Simulation summary

SiSe2 (space group I-42d), (110) surface, 10.0 Å film / r2SCAN / CBM depth below vacuum 4.21 eV
GeBiSbTe4 (space group R3m, #160), free-standing 2D crystal, 1 layer thick / TPSS (remark: doubtful) / CBM depth below vacuum 4.08 eV
orthorhombic diantimony triselenide (space group Pnma), 2D form, 1 layer / PBE+D3(BJ) / computed band gap 0.81 eV; vs experiment: bulk Sb2Se3 (orthorhombic, Pnma): band gap 1.2 eV
RuB2 (space group Pmmn), Co substituting for Ru, 1 in 16 / r2SCAN / density of states within about 0.4 eV of the Fermi energy 0.245 states/eV per atom
orthorhombic ScInN$_{2}$ (space group Pmmn) / PET-OMAD-S (machine-learned potential) / bulk modulus B 177 GPa
Al2PbGeI2 (space group P3m1) / PET-OMAD-S (machine-learned potential) (remark: doubtful: it includes the strain energy of another functional's geometry) / formation enthalpy -0.18 eV per atom
monoclinic WMo$_{3}$S$_{8}$ (space group Cm), 2D form, 1 layer / r2SCAN+D3(BJ) / ionization energy 6.07 eV
aluminum(III) oxide, thin film exposing the (100) face, about 12 Å thick, with In for the outermost Al / RPBE / ionization energy 6.34 eV
trigonal MgCdZn$_{2}$O$_{4}$ (space group P3m1) / MACE-MPA-0 (machine-learned potential) / average volume per atom 13.4 Å³/atom
tetragonal TeSe (1 1 0) (space group P4/mmm), 17.2 Å film / SCAN (remark: doubtful) / density of states within about 0.2 eV of the Fermi energy 0.595 states/eV per atom
orthorhombic CoPtNi (0 1 0) (space group Imm2), 3.6 Å film / PBEsol / work function φ 5.04 eV
trigonal InGaNAs (11$\bar{2}$0) (space group P3m1), 7.4 Å film / PBE / mean NN distance 2.170 Å / film thickness (nucleus to nucleus) 6.954 Å / minimum distance between any two atoms 1.924 Å
Mg4TeSe3 (space group R3m), neutral Se vacancy (site 1 of 3), under -3% of biaxial strain in the (0001) plane (on the ordered crystal's own axes), 32-atom cell, from the pure elements / PBEsol+D3(BJ) (remark: doubtful: it includes the strain energy of another functional's geometry) / energy of formation 4.24 eV
Mg2Ag (space group I4/mmm), (001) surface, 15.1 Å film / PBEsol / specific surface energy 0.78 J m⁻²
stannic selenide, neutral Sn vacancy in a sheet, 36-atom cell, Se-rich / PBE / energy of formation 2.11 eV
rhombohedral PtCoOSe (space group R3m) / PET-OMAD-S (machine-learned potential) / lowest zone-center optical phonon frequency (negative if imaginary) 168.7 cm^-1
tetragonal zirconium(IV) oxide (1 0 0), 5.4 Å film / PBE (remark: doubtful: it includes the strain energy of another functional's geometry) / specific surface energy 1.53 J m⁻²; vs experiment: ZrO2 (tetragonal, P42/nmc): mean surface energy 0.9 J/m² (nanostructure, surface enthalpy, nanocrystalline samples, area from XRD crystallite size, oxide melt solution calorimetry)
orthorhombic LaCu$_{4}$Ni (space group Cmmm) / optB86b-vdW / average volume per atom 15.2 Å³/atom
MnP-type nickel monosilicide (1 0 0) (space group Pnma), 7.7 Å film / PBEsol / density of states within about 0.2 eV of the Fermi energy 0.578 states/eV per atom
rhombohedral Ti$_{2}$NO (space group R$\bar{3}$m), neutral N self-interstitial, 28-atom cell / PBEsol / density of states within about 0.4 eV of the Fermi energy 0.405 states/eV per atom
CrSi (space group P63/mmc) / SevenNet-0 (machine-learned potential) / formation enthalpy 0.39 eV per atom; vs experiment: CrSi (P213): formation enthalpy -53.3 kJ/mol (298 K, Knudsen effusion mass spectrometry)
BiTaO4 (space group I41/amd), (110) surface, 7.9 Å film / HSE06@PBE / CBM depth below vacuum 3.88 eV
orthorhombic In$_{2}$AuSb$_{3}$ (0 1 0) (space group Imm2), 14.0 Å film / r2SCAN+rVV10 / specific surface energy 0.54 J m⁻²
rhombohedral PbCdSe$_{2}$ (11$\bar{2}$0) (space group R$\bar{3}$m), 8.3 Å film / PBEsol / CBM depth below vacuum 3.88 eV